DFT results

GdKCs2F6 (space group I4/m) by r2SCAN → mean Bader charge (Cs) 0.92 e, mean Bader charge (K) 0.89 e, mean Bader charge (Gd) 2.29 e, mean Bader charge (F) -0.84 e
Zn4Cu3Ti (space group P4/mmm) by r2SCAN → mean Bader charge (Ti) 1.25 e, mean Bader charge (Cu) -0.28 e, mean Bader charge (Zn) -0.11 e
NaBaLaBr6 (space group P-31c) by r2SCAN+rVV10 → mean Bader charge (Na) 0.87 e, mean Bader charge (Ba) 1.60 e, mean Bader charge (La) 2.03 e, mean Bader charge (Br) -0.75 e
NaCa2GaCl6 (space group R3) by r2SCAN+rVV10 → mean Bader charge (Na) 0.89 e, mean Bader charge (Ca) 1.60 e, mean Bader charge (Ga) 0.75 e, mean Bader charge (Cl) -0.81 e
Zn8Co3Sc3 (space group Immm) by r2SCAN → mean Bader charge (Sc) 1.55 e, mean Bader charge (Co) -0.36 e, mean Bader charge (Zn) -0.45 e
AgFeSc4 (space group C2/c) by r2SCAN → mean Bader charge (Sc) 1.18 e, mean Bader charge (Fe) -2.42 e, mean Bader charge (Ag) -2.30 e
ZrK2F6 (space group C2/c) by r2SCAN → mean Bader charge (K) 0.90 e, mean Bader charge (Zr) 2.88 e, mean Bader charge (F) -0.78 e
AuSr2Ba (space group R3m) by r2SCAN → mean Bader charge (Sr) 1.04 e, mean Bader charge (Au) -1.97 e
SrAu6Al (space group R-3m) by r2SCAN → mean Bader charge (Sr) 1.54 e, mean Bader charge (Au) -0.60 e, mean Bader charge (Al) 2.06 e
FeNi3Y4O12 (space group P-1) by r2SCAN+U → mean Bader charge (Y) 2.25 e, mean Bader charge (Ni) 1.41 e, mean Bader charge (Fe) 1.93 e, mean Bader charge (O) -1.26 e
RuCdLiF6 (space group P-31c) by r2SCAN → mean Bader charge (Li) 0.92 e, mean Bader charge (Cd) 1.55 e, mean Bader charge (Ru) 1.81 e, mean Bader charge (F) -0.71 e
ZnSr2Si (space group P2_1/m) by r2SCAN → mean Bader charge (Sr) 1.30 e, mean Bader charge (Zn) -0.86 e, mean Bader charge (Si) -1.74 e
Ti4C3N (space group Pm-3m) by r2SCAN → mean Bader charge (Ti) 1.82 e, mean Bader charge (C) -1.84 e, mean Bader charge (N) -1.75 e
CoAsTe (space group Pmn2_1) by r2SCAN → mean Bader charge (Co) 0.15 e, mean Bader charge (As) -0.15 e, mean Bader charge (Te) 0.00 e
Tl4CeS4 (space group C2/m) by r2SCAN+rVV10 → mean Bader charge (Tl) 0.54 e, mean Bader charge (Ce) 1.95 e, mean Bader charge (S) -1.03 e
AlHfIr2 (space group P4/mmm) by r2SCAN → mean Bader charge (Ir) -1.92 e, mean Bader charge (Hf) 1.86 e, mean Bader charge (Al) 1.99 e